Within r2SCAN+rVV10//rev-vdW-DF2, the reaction AlH2(N(CH3)3)* → AlH(N(CH3)3)* + H* on Al-terminated γ-TiAl(110) (remark: this method puts whole depositions too far uphill; the slab's lower magnetic state isn't used) is found to have a reaction energy at infinite separation of the adsorbed species of -0.27 eV. Within ωB97M-V//r2SCAN+rVV10, the reaction O-Hf(NEtMe)3* → O-HfH(NEtMe)2* + MeN=CHMe (β-hydride elimination; following O-H* + Hf(NEtMe)4 → O-Hf(NEtMe)3* + HNEtMe; the grafted Hf is bonded to one O and one OH of the surface) on silanol-terminated SiO2(101) in the α-cristobalite structure, αOH = 4.9 OH/nm² (single silanols only) (1.63 nm² surface cell) (remark: not checked against measurements) is found to have a ΔE to the non-interacting products (reaction energy) of 2.24 eV, an energy of reaction to the separated products, best of the sites examined of 2.12 eV, a ΔE(ads. products), pre-desorption reaction energy of 1.26 eV and a desorption energy of the gaseous product of 0.98 eV. The N–H complex (N_{O}–H_{i}) in c-In2O3 (most stable configuration of each charge state) was studied in DD-r2SCAN (remark: not checked against measurements), where its relaxation volume of the defect with charge 0 equals 3.4 Å^3, its (dE_f/dε_∥)_min over orientations, (001) biaxial strain, tension positive, q = 0 equals -54 meV/%, its largest (most positive or least negative) strain derivative of the formation energy among defect orientations, (001) biaxial tension, q = 0 equals -19 meV/%, its strain sensitivity of the defect formation energy under [110] uniaxial tensile stress, signed minimum over orientations (q = 0) equals -20 meV/% and its strain derivative of the defect formation energy for uniaxial stress along [110] (tensile strain positive), charge state 0, maximum over defect orientations equals -1 meV/%. Within harmonic transition-state theory on RPBE//rev-vdW-DF2, the dissociation of adsorbed W(CO)4 into adsorbed W(CO)3 and CO on the Si-terminated (112) surface of tetragonal WSi2 (remark: no saddle, as the path falls straight to the products) is found to have a lg(k_fwd/s⁻¹) at 200 °C of 12.5, a lg(k_fwd/s⁻¹) at 300 °C of 12.7, a lg(k_fwd/s⁻¹) at 400 °C of 12.8 and a log10 of the reverse rate coefficient in s⁻¹ per surface site at 300 °C, for unit coverages of the reacting species of 7.8. C2H6 dissociation (C2H6* → 2 CH3*) on the Si termination of IrSi(011) (b < a < c setting) was studied in RPBE//rev-vdW-DF2, where its TS energy vs. gas-phase reactant equals 2.26 eV. The reaction Hf* + 4 F* + 2 SiH4(g) → Hf vacancy + HfH2F2(g) + 2 SiH3F(g) at a top Hf atom (originally bonded to 6 F) on a-HfF4 (1.39 nm² surface cell) was studied in RPBE//r2SCAN+rVV10 (remark: r2SCAN+rVV10 missed its lab check on which materials etch; one site of one small amorphous model), where its overall ΔE per removed atom equals 2.93 eV. Within rev-vdW-DF2, the reaction cyclo[CH2CH2CH2CH2CH2]* → cyclo[CH2CH2CH2CH2CH]* + H* on Si-terminated C49-TiSi2(021) (axes a < c < b) is found to have a transition-state C–H bond length for the bond being broken of 1.63 angstrom, a magnitude of the imaginary vibrational wavenumber at the saddle point, slab kept rigid of 1077 cm-1, a q_Bader(ads) at the TS of -0.43 e and a ZPE correction to the forward barrier of -0.17 eV. the second transition state in the aqueous cleavage of the Ge-O bond of Ge(OH)3-OSiH3 (a cluster model of SiGe's oxide) by HF2⁻ with NH4⁺ (3 further explicit waters, etchant at 1 mol/L, its parts already together, associative path; at this point: H transfer) was studied in ωB97M-V/SMD//B3LYP-D4, where its Ge(central)–O(leaving) Wiberg index equals 0.44, its IAO net charge q(Ge) of the central atom equals 1.77 e and its intrinsic atomic orbital (IAO) charge of the departing oxygen equals -0.91 e. the polar dissociation of an isolated SiHCl3 molecule to SiCl3⁺ and H⁻ by electron impact was studied in B2GP-PLYP-D3(BJ)//ωB97X-D3(BJ) (remark: not checked against measurements), where its 0 K thermochemical limit for the reaction equals 11.13 eV. the polar dissociation of an isolated RuO3F molecule to RuO2F⁺ and O⁻ by electron impact was studied in r2SCAN-D4//ωB97X-D3(BJ) (remark: not checked against measurements; the double hybrid and the other functionals disagree; a ground state's spin is unsure), where its 0 K thermochemical limit for the reaction equals 12.95 eV. B at the coincidence-site interface formed by joining Ir(111) to Ti(0001) (most stable site, one solute atom per 1.02 nm², matched at 16:13 surface cells, rotated by 13.9°, Ti strained by 2.7% and 2.7%) was studied in DFT-r2SCAN (remark: an idealized interface, with no sites tried inside the Ti; the interface's composition is only metastable), where its nearest Ir neighbour distance from the B solute equals 2.10 angstrom, its nearest Ti neighbour distance from the B solute equals 2.28 angstrom and its Voronoi volume of the B solute equals 11.2 Å^3. Within ωB97M-V without VV10//ωB97X-D3(BJ), gaseous Nb(NH2)5 (name: pentaamidoniobium) (remark: not checked against measurements) is found to have an isotropic static electronic polarizability of 14.7 Å^3. The reaction Si-N + H2O → Si-OH + H-N of one molecule with one Si-N bond in Si4O5N2 (amorphous) (at one 1.84 Å bond picked for a low transition state and for a low product, with the attacked Si bonded to 3 O and 1 N, and the leaving N to 3 Si at angles of 110° and 142° to the bond) was studied in PBE0-D3(BJ) on r2SCAN+rVV10 geometries (remark: not checked against measurements; a learned potential made the glass), where its initial-state energy (molecule next to the bond) referenced to the free gas and the bare glass equals -0.20 eV. Within r2SCAN-D4//ωB97X-D3(BJ), the SH⁻ + P DEA channel of gaseous P(SH) (remark: not checked against measurements; a ground state's spin is unsure) is found to have a 0 K thermochemical limit for the reaction of 0.64 eV. F-substituted InGaZnO4 (R3m, 6.25% of the O sublattice, 3.1×10²¹ cm⁻³) (crystal with Ga and Zn in separate layers, periodic array of neutral dopants, site beside 1 Ga and 3 Zn, at the undoped r2SCAN lattice, site symmetry 3m, no spin-orbit coupling) was studied in HSE06 on r2SCAN geometries (remark: not checked against measurements; another form is close in energy, and other methods may prefer it), where its ΔEV on doping (host-core aligned) equals -0.270 eV, its unfolded weight at the valence band edge Ev equals 59 %, its projection of the VBM state onto F equals 0.5 %, its change in CBM energy due to doping, with the host atom cores as reference equals -0.436 eV, its CBM spectral weight equals 98 % and its F character of the CBM equals 1.0 %. Within HSE06 on r2SCAN geometries, an O atom (bonded to 2 In, 1 Ga and 1 Zn; 3.14 Å from the defect) at an O vacancy holding one H (charge +1; as H on metal; the missing O was bonded to 1 In, 1 Ga and 2 Zn; nearest metals Zn at 1.6 Å, In at 2.0 Å, Ga at 2.5 Å, Zn at 3.1 Å and Zn at 3.3 Å) in amorphous indium gallium zinc oxide with an atomic ratio of In:Ga:Zn = 1:1:2 (remark: such values missed their lab check; a learned potential made the glass; includes a lasting rearrangement of the glass) is found to have a ¹⁷O NMR quadrupolar coupling parameter C_Q of -3.68 MHz.